{"compound": "CoFe5", "space_group": "Amm2, #38", "method": "DFT (PBEsol)", "remark": "doubtful", "average volume per atom [Å^3/atom]": 9.9}